## demicheleite-(I) (bismuth sulfoiodide) in Pnma, orthorhombic, evaluated at temperature T = 300 K
r²SCAN+rVV10 results
median vg (heat carriers, highest-κ direction): 1.1 km/s
median heat-carrier lifetime in the most thermally conductive direction: 8.3 ps

## YSF in Pnma, at 300 K
r2SCAN results
median vg (heat carriers, highest-κ direction): 2.2 km/s
median heat-carrier lifetime in the most thermally conductive direction: 5.3 ps

## ErNaSe₂ in R3̄m, rhombohedral, evaluated at temperature T = 300 K
r2SCAN results
median phonon group velocity (heat-carrying modes, minimum-κ direction): 1.1 km/s
median heat-carrier lifetime in the least thermally conductive direction: 11 ps

## InYBr₆ in C2, monoclinic, evaluated at temperature T = 300 K
r²SCAN+rVV10 results
median phonon group velocity (heat-carrying modes, minimum-κ direction): 0.88 km/s
median heat-carrier lifetime in the least thermally conductive direction: 13 ps

## BaGa2Te4 in Cccm, at 600 K
r²SCAN+rVV10 results
median phonon group velocity (heat-carrying modes, minimum-κ direction): 1.1 km/s
median heat-carrier lifetime in the least thermally conductive direction: 12 ps

## trigonal selenium, evaluated at temperature T = 300 K
r²SCAN+rVV10 results
median vg (heat carriers, highest-κ direction): 1.7 km/s
median heat-carrier lifetime in the most thermally conductive direction: 6.2 ps

## MgHgS2 in P3m1, at 300 K
r2SCAN results
median vg (heat carriers, highest-κ direction): 2.3 km/s
median heat-carrier lifetime in the most thermally conductive direction: 4.3 ps

## Hf₂N₂Se in P6₃/mmc, hexagonal, evaluated at temperature T = 300 K
r2SCAN results
median vg (heat carriers, highest-κ direction): 1.7 km/s
median heat-carrier lifetime in the most thermally conductive direction: 17 ps

## magnesium metavanadate (MgV₂O₆) in C2/c, monoclinic, evaluated at temperature T = 300 K
r2SCAN results
median phonon group velocity (heat-carrying modes, minimum-κ direction): 1.8 km/s
median heat-carrier lifetime in the least thermally conductive direction: 3.9 ps

## AlInSr₂O₅ in Cmc2₁, orthorhombic, evaluated at temperature T = 300 K
r2SCAN results
median phonon group velocity (heat-carrying modes, minimum-κ direction): 2.7 km/s
median heat-carrier lifetime in the least thermally conductive direction: 14 ps

## KAlC₂O₆ in R3̄, rhombohedral, evaluated at temperature T = 600 K
r2SCAN results
median vg (heat carriers, highest-κ direction): 2.8 km/s
median heat-carrier lifetime in the most thermally conductive direction: 1.7 ps

## monoclinic nickel diphosphide, evaluated at temperature T = 600 K
r2SCAN results
median vg (heat carriers, highest-κ direction): 3.5 km/s
median heat-carrier lifetime in the most thermally conductive direction: 8.3 ps